First-principles data

According to DD-PBE0, an interstitial O2 molecule in amorphous InGaZnO4 (mean over sites beside voids) (remark: a learned potential made the glass; not checked against measurements, and a related check on crystals missed) has an effective U of the defect of 0.38 eV. At the DFT-HSE06 level, an O vacancy near the interface of SiO2 on the polar faces of 4H-SiC (2.5 Å into the amorphous SiO2 from interface 2, the C face, (000-1), of 4H-SiC against SiO2, at a site bonded to 2 Si) (remark: one site in one model; this method missed its lab check) shows an effective electron correlation energy, U_eff, of the defect in charge state +1 of -1.01 eV, an effective electron correlation energy, U_eff, of the defect in charge state 0 of 3.75 eV and an effective electron correlation energy, U_eff, of the defect in charge state -1 of 0.42 eV. According to HISS, a peroxy linkage formed by self-trapped holes (charge state +2) in an amorphous oxide of In and Ga in the atomic ratio 1:2 (on atoms within a few Å of an O site at the VBM, initial O–Ga bond lengths 1.84, 1.88 and 1.96 Å) (remark: a learned potential made the glass; not checked against measurements, and a related check on crystals missed; a single hole may be bound too weakly; one site in one model) has an effective U of the defect of -1.27 eV. According to HISS, O-vacancy defect near the interface between SiO2 and Si(110) (distance to interface 1 = 0.2 Å, in a-SiO2, Si coordination number 2) (remark: one site in one model; not converged with the cell's size; the same calculation in HSE06 missed its lab check) has an effective electron correlation energy, U_eff, of the defect in charge state +1 of -1.40 eV.